Computed values

We ran PET-OMAD-S (machine-learned potential) on rhombohedral Hg4S3Se2Zn [R3m, rhombohedral] (at the lattice parameters of Cd4ZnS3Se2) and found that its lowest zone-center optical phonon frequency (negative if imaginary) is 14.18 1/cm.

When tetragonal BeGe2Sb4Zn [I-4, tetragonal] is calculated with SevenNet-l3i5 (machine-learned potential) (remark: without LO-TO splitting), the highest-frequency Γ mode without LO–TO splitting is 378 1/cm.

When La2Fe2Al2C [C2/m] is calculated with SevenNet-l3i5 (machine-learned potential), the average volume per atom is 19 Å³/atom.

When tetragonal InPPd5 [P4/mmm, tetragonal] is calculated with PET-OMat-S (machine-learned potential), the average volume per atom is 16 Å³/atom.

We ran DFT (PBEsol) on hexagonal AuNd2Si2Zn [P-6m2, hexagonal] and found that its a is 4.251 Å, its cell length c is 8.102 Å, its density ρ is 7.948 g cm⁻³, its ⟨dNN⟩ is 2.691 Å, its d_min(Si–first shell) is 2.455 Å and its maximum distance from Si to its first-shell neighbors is 2.455 Å.

When In3Al4P4As3 [R3m] (at 2 GPa) is calculated with hybrid DFT (HSE06), the lowest zone-center optical phonon frequency (negative if imaginary) is 34.47 1/cm.

We ran DFT (r2SCAN) on NaAgAl2S4 [I-4] (-2% biaxial strain in the (001) plane) (remark: without LO-TO splitting) and found that its highest-frequency Γ mode without LO–TO splitting is 444 1/cm.

When delafossite copper aluminum oxide [R-3m, rhombohedral] (under biaxial strain of -3% in the (11-20) plane) is calculated with PBEsol+DMFT, the calculated electronic band gap is 4.3 eV.

When orthorhombic Ag3Mo2Pt3 [Amm2, orthorhombic] is calculated with AM05 (remark: doubtful: it includes the strain energy of another functional's geometry), the formation energy from the elements is 0.2 eV/atom.

When YSc2In2N5 [I4/mmm] is calculated with SOGGA11, the formation energy from the elements is -0.9 eV/atom.

When rhombohedral magnesium nitride chloride [R-3m, rhombohedral] is calculated with DFT (PBEsol), the calculated smallest direct gap is 2.358 eV.

We ran DFT (r2SCAN) on tetragonal Se3Sr4Te [I4/mmm, tetragonal] (remark: doubtful) and found that its electron effective mass m* is 0.38 mₑ.